| Formula | Theory | Remark | Result | experimental value |
|---|---|---|---|---|
| YScO3 (001) (Pnma)/Sr2Nb2O7 (010) (Cmc2_1) heterojunction | r2SCAN+rVV10 with HSE06 band edges | - | valence band lineup (film measured from the substrate) 1.92 eV; conduction band lineup (film measured from the substrate) 4.18 eV | - |
| InOF (011) (Fddd)/Y2GeO5 (10-1) (C2/c) heterojunction | r2SCAN+rVV10 with HSE06 band edges | - | valence band lineup (film measured from the substrate) -0.24 eV; conduction band lineup (film measured from the substrate) -2.96 eV | - |
| ZnO (11-20) (P6_3mc)/Si (100) (Fd-3m) heterojunction | r2SCAN+rVV10 with HSE06 band edges | - | valence band lineup (film measured from the substrate) -2.11 eV; conduction band lineup (film measured from the substrate) -0.71 eV | the interface of ZnO with Si: valence band offset = 3.37 eV (Si's edge is the higher, film, B-doped hydrogenated microcrystalline Si on Al-doped ZnO, corrected for band bending, hard X-ray photoelectron spectroscopy) |
| P63/mmc WS2(0001) on Pcca BiGaO3(010) | r2SCAN+rVV10 with HSE06 band edges | - | valence band lineup (film measured from the substrate) -0.04 eV; conduction band lineup (film measured from the substrate) -1.48 eV | - |
| AgInS2 (110) (I-42d)/InGaP2 (100) (P-4m2) [zincblende (110)] heterojunction | r2SCAN+rVV10 with HSE06 band edges | not checked against measurements | valence band lineup (film measured from the substrate) -0.52 eV; conduction band lineup (film measured from the substrate) -0.84 eV | - |
| KO (111) (Cmce)/Mg2Sn (111) (Fm-3m) heterojunction | r2SCAN+rVV10 with HSE06 band edges | - | valence band lineup (film measured from the substrate) -3.58 eV; conduction band lineup (film measured from the substrate) 0.62 eV | - |
| YTaO4 (001) (P2/c)/Bi2O3 (010) (P2_1/c) heterojunction | r2SCAN+rVV10 with HSE06 band edges | - | valence band lineup (film measured from the substrate) -1.24 eV | - |
| CuAlTe2 (110) (I-42d)/InAs (110) (F-43m) heterojunction | r2SCAN+rVV10 with HSE06 band edges | - | valence band lineup (film measured from the substrate) -0.07 eV | - |
| SiC (110) (F-43m)/CuGaS2 (110) (I-42d) heterojunction | r2SCAN+rVV10 with HSE06 band edges | - | valence band lineup (film measured from the substrate) -0.37 eV; conduction band lineup (film measured from the substrate) -0.33 eV | - |
| F-43m GaAs(110) on I-42d ZnGeAs2(110) | r2SCAN+rVV10 | not checked against measurements | valence band lineup (film measured from the substrate) -0.12 eV; conduction band lineup (film measured from the substrate) 0.21 eV | - |
| MgTe2O5 (110) (Pbcn)/Ba2ZrO4 (110) (I4/mmm) heterojunction | r2SCAN+rVV10 with HSE06 band edges | - | valence band lineup (film measured from the substrate) 1.29 eV; conduction band lineup (film measured from the substrate) -0.05 eV | - |
| I-42d AgGaTe2(110) on P-4m2 CdZnTe2(112) [zincblende (110)], fit 2 | r2SCAN+rVV10 | not checked against measurements | valence band lineup (film measured from the substrate) 0.24 eV; conduction band lineup (film measured from the substrate) -0.27 eV | - |
| AlInAs2 (100) (P-4m2) [zincblende (110)]/TiO2 (110) (P4_2/mnm) heterojunction | r2SCAN+rVV10 with HSE06 band edges | - | valence band lineup (film measured from the substrate) 2.20 eV; conduction band lineup (film measured from the substrate) 0.23 eV | - |
| MgSiAs2 (110) (I-42d)/MgGeP2 (110) (I-42d) heterojunction | r2SCAN+rVV10 with HSE06 band edges | not checked against measurements | valence band lineup (film measured from the substrate) 0.38 eV; conduction band lineup (film measured from the substrate) 0.05 eV | - |
| BN (110) (F-43m)/CdO (100) (Fm-3m) heterojunction | r2SCAN+rVV10 with HSE06 band edges | - | valence band lineup (film measured from the substrate) 0.10 eV; conduction band lineup (film measured from the substrate) 5.02 eV | - |
| InN (11-20) (P6_3mc)/CaSc2O4 (100) (Pnma) heterojunction | r2SCAN+rVV10 with HSE06 band edges | - | valence band lineup (film measured from the substrate) 1.09 eV; conduction band lineup (film measured from the substrate) -3.42 eV | - |